Crystal & Space group & Case & Method & Result \\
\hline
orthorhombic magnesium orthosilicate & Fddd & (001) facet, 8.1-Å-thick slab & HSE06 & surface formation energy 1.18 J/m2 \\
trigonal FeZn$_{2}$Al$_{6}$ & P31m & Zn-site Mg (Mg$_{\mathrm{Zn}}$), 1 of 12 replaced & r2SCAN+SOC & D(E) averaged from about 0.4 eV below to about 0.4 eV above E$_{F}$ 0.392 states/eV per atom \\